We ran r2SCAN+U on K2Ce2CoO6 (space group C2/m) and found that its first-neighbor distance r(Co–O) is 2.02 Å, its first-neighbor distance r(Ce–O) is 2.23 Å and its first-neighbor distance r(K–O) is 2.70 Å.
When GeTaSe₄ (space group C2/m, monoclinic) is calculated with r2SCAN+rVV10, the ε_1 at 633 nm is 4.1 and the imaginary dielectric function ε_2(633 nm) is 8.8.
When La2Mn12P7 (space group P-6) is calculated with DFT-r2SCAN, the per-atom electron population of the occupied La(5d) states is 2.6, the centroid of the occupied La 5d PDOS (E_F = 0) is -3.26 eV, the per-atom electron population of the occupied La(4f) states is 0.2, the centroid of the occupied La 4f PDOS (E_F = 0) is -2.24 eV, the per-atom electron population of the occupied Mn(3d) states is 5.7 and the centroid of the occupied Mn 3d PDOS (E_F = 0) is -2.91 eV.
We ran DFT-r2SCAN on UFeGa₅ intermetallic (space group P4/mmm, tetragonal) and found that its per-atom electron population of the occupied Ga(4s) states is 1.0, its centroid of the occupied Ga 4s PDOS (E_F = 0) is -6.28 eV, its per-atom electron population of the occupied Ga(4p) states is 1.9 and its centroid of the occupied Ga 4p PDOS (E_F = 0) is -3.29 eV.